Formula; Space group; System; measured; Method; Remark; Result
CaMgAsBr; Pmm2; -; -; GGA-PBE; doubtful: differences from other cells or methods may come from unequal k-meshes, smearings or other settings; "average high-frequency dielectric constant 5.227; n_avg (long-wavelength limit, mean over directions) 2.286"
InGa3SeS3; P3m1; -; -; PBE+D3(BJ); doubtful; average high-frequency dielectric constant 6.995
MgCdZnTe3; P3m1; -; -; GGA-PBE; doubtful; "average high-frequency dielectric constant 7.730; n_avg (long-wavelength limit, mean over directions) 2.780"
Cu2WO4; Fd-3m; -; -; GGA-PBEsol; doubtful; average high-frequency dielectric constant 10.23
TiSiC2; P3m1; -2% uniaxial strain along [0001]; -; r²SCAN; -; "average high-frequency dielectric constant 11.19; n_avg (long-wavelength limit, mean over directions) 3.346"
AlBN2; P3m1; -; -; GGA-PBE; -; average high-frequency dielectric constant 4.837
wurtzite CdS; P63mc; -; electronic permittivity 5.3 (hexagonal, 298 K), refractive index 2.5 (visible spectrum); GGA-PBEsol; doubtful; "average high-frequency dielectric constant 6.285; n_avg (long-wavelength limit, mean over directions) 2.507"
anti-K2NiF4-type Ca4Bi2O; -; -; -; GGA-PBEsol; doubtful; "average high-frequency dielectric constant 11.69; n_avg (long-wavelength limit, mean over directions) 3.419"